MgRu2O8 (P1); r²SCAN+rVV10; ΔE<sub>f</sub> -1.05 eV/atom
CrTi<sub>3</sub>Se<sub>6</sub>S<sub>2</sub> (Cm, No. 8); r²SCAN+rVV10; volume expansion upon Mg insertion 8.4 %; average open-circuit voltage (OCV) for Mg insertion 1.36 V; average binding energy of interstitial Mg 2.73 eV; energy of the Mg-filled structure relative to competing phases 25 meV atom⁻¹; theoretical specific capacity for magnesium insertion 71 mAh/g; incorporated Mg content x (atoms/f.u.) 1
NiSnSb2S6 (Pnnm); r²SCAN+rVV10; ΔE<sub>f</sub> -0.35 eV/atom
Au<sub>3</sub>AlO<sub>4</sub> (P-1, No. 2); r2SCAN meta-GGA; crystal density 10.94 g/cm³; E<sub>hull</sub> (compound itself excluded from the hull) 78 meV atom⁻¹; cohesive energy 4.18 eV/atom